Computed values

Formula; System; Method; Remark; Result
Ru at the Mo(110)/TiN(111) coincidence interface with Ti-terminated TiN; one solute atom per 0.98 nm², matched at 14:13 surface cells, rotated by 0.8°, TiN strained by 0.2% and -2.7%; RPBE; "not checked against measurements; an idealized interface, with no sites tried inside the TiN"; energy change on moving the solute from a substitutional site in bulk Mo to the most stable segregation site -0.59 eV
Ti at the Σ17 (530)[001] symmetric tilt grain boundary in bcc Mo; substituting for Mo 3.6 Å from the boundary plane, one solute atom per 0.87 nm²; DFT (r2SCAN); this method missed its lab check; E_seg relative to a substitutional site in bulk Mo (negative if bound) 0.18 eV
Cl at the coincidence interface of Mo(110) with β-Si3N4(0001); one solute atom per 1.05 nm², matched at 15:2 surface cells, rotated by 19.5°, Si3N4 strained by 3.6% and 1.5%; DFT (r2SCAN); "not checked against measurements; an idealized interface, with no sites tried inside the Si3N4"; energy change on moving the solute from a substitutional site in bulk Mo to the most stable segregation site -3.52 eV
S at the Mo/SiO2 coincidence phase boundary, (110) plane of Mo against the O-terminated (0001) plane of α-quartz SiO2; one solute atom per 1.19 nm², matched at 17:6 surface cells, rotated by 4.7°, SiO2 strained by -0.9% and -4.3%; DFT (PBEsol); "not checked against measurements; an idealized interface, with no sites tried inside the SiO2; the partner has distorted"; energy change on moving the solute from a substitutional site in bulk Mo to the most stable segregation site -2.20 eV